At the r2SCAN level, an extra B atom in amorphous TaN (relaxed from the largest voids, mean over sites) (remark: not checked against measurements; a learned potential made the glass) shows a solution energy with bulk boron as the reference state of 0.53 eV.
According to PBEsol on r²SCAN geometries, an added Al atom in a-SiCN:H (H content 21 at.%) (defect charge +1, EF at mid-gap, mean over cells (lowest-energy site in each)) (remark: not checked against measurements; the glass is a bond-switching model; the guest binds to a flaw of the glass in some cells; the glass settled further in some cells) has a solution energy with bulk aluminum as the reference state of -1.50 eV and a solution energy relative to an isolated Al atom of -5.31 eV.
At the r²SCAN+rVV10 level, one Kr atom in hydrogenated amorphous carbon (a-C:H, 36 at.% H, C96H54 cell) (deepest energy well in a single cell, centered 2.38 Å from the closest atom of the undisturbed matrix, with a closest contact of 2.60 Å between Kr and H) (remark: not checked against measurements; the glass is a bond-switching model) shows an incorporation energy relative to the isolated gas species (negative if bound) of 0.11 eV and a change in zero-point energy on dissolution of 0.02 eV.
According to r2SCAN, interstitial Li in amorphous Na2Si2O5 (defect charge +1, EF at mid-gap, mean over cells (lowest-energy site in each)) (remark: not checked against measurements; a learned potential made the glass) has a solution energy with bulk lithium as the reference state of -2.22 eV and a solution energy relative to an isolated Li atom of -3.80 eV.
According to PBEsol on r²SCAN geometries, cobalt on the niobium site (Co_Nb) in NbN (niobium nitride) in #187 (remark: not checked against measurements) has a solution energy of Co relative to bulk Co and bulk Nb of 3.52 eV.
At the r²SCAN on r²SCAN+rVV10 geometries level, one N2 molecule in amorphous Si2N2O (at one cell's lowest site, centred 2.62 Å from the nearest atom of the undisturbed glass, closest contact N to N 2.71 Å) (remark: not checked against measurements; a learned potential made the glass; for the intact gas, which may also react with the glass) shows an incorporation energy relative to the isolated gas species (negative if bound) of 0.59 eV.
According to rev-vdW-DF2 on r²SCAN+rVV10 geometries, one HF molecule in porous low-k organosilicate glass (SiCOH) with two methyl groups per three Si atoms (simulated as Si27C18O45H54) (deepest energy well in a single cell, centered 2.24 Å from the closest atom of the undisturbed matrix, with a closest contact of 1.64 Å between H and O) (remark: not checked against measurements; the glass is a bond-switching model) has an incorporation energy relative to the isolated gas species (negative if bound) of -0.48 eV.
According to PBEsol on r²SCAN geometries, an extra Cu atom in amorphous Ta75Si25 (relaxed from the largest voids, mean over sites) (remark: not checked against measurements; a learned potential made the glass) has a solution energy with bulk copper as the reference state of 0.71 eV.
At the rev-vdW-DF2 on r²SCAN+rVV10 geometries level, one H2 molecule in a-HfSiO4 (deepest energy well in a single cell, centered 2.69 Å from the closest atom of the undisturbed matrix, with a closest contact of 2.36 Å between H and O) (remark: not checked against measurements; a learned potential made the glass) shows an incorporation energy relative to the isolated gas species (negative if bound) of -0.08 eV.
According to r²SCAN+rVV10 on r²SCAN geometries, an extra ruthenium atom in phosphosilicate glass with a 1:8 P-to-Si ratio (defect charge -1, EF at mid-gap, mean over cells (lowest-energy site in each)) (remark: not checked against measurements; the glass is a bond-switching model) has a solution energy with bulk ruthenium as the reference state of 5.29 eV and a solution energy relative to an isolated Ru atom of -1.38 eV.
According to PBEsol on r²SCAN geometries, the silver interstitial (Ag_i) in TiSi2 (titanium disilicide) in #70 (remark: not checked against measurements) has an impurity formation energy of Ag with μ_Ag = E_bulk(Ag) of 4.27 eV.
At the HSE06 on r²SCAN geometries level, an extra La atom in phosphosilicate glass with one P to eight Si (charge +2, Fermi level at mid-gap, mean over cells' lowest sites) (remark: not checked against measurements; the glass is a bond-switching model) shows a solution energy relative to an isolated La atom of -5.21 eV.
At the RPBE on r²SCAN geometries level, the nickel interstitial (Ni_i) in Ti2N (dititanium nitride) in #136 (remark: not checked against measurements) shows an impurity formation energy of Ni with μ_Ni = E_bulk(Ni) of 2.48 eV.
At the r²SCAN+rVV10 on r²SCAN geometries level, interstitial Mn in amorphous SiO2 (charge state 0, averaged over the lowest-energy site in each cell) (remark: not checked against measurements; a learned potential made the glass) shows a solution energy with bulk manganese as the reference state of 2.27 eV and a solution energy relative to an isolated Mn atom of -1.18 eV.
According to PBEsol on r²SCAN geometries, an interstitial Ru atom in porous organosilicate glass (SiCOH) with two methyls per three Si atoms (defect charge +2, EF at mid-gap, mean over cells (lowest-energy site in each)) (remark: not checked against measurements; the glass is a bond-switching model; this method may prefer other sites) has a solution energy with bulk ruthenium as the reference state of 7.75 eV and a solution energy relative to an isolated Ru atom of -0.02 eV.
According to optB86b-vdW on r²SCAN geometries, silicon on the nitrogen site (Si_N) in WN (tungsten mononitride) in #221 (remark: not checked against measurements) has a dissolution energy of Si with bulk Si and N2 as reference states of 2.80 eV.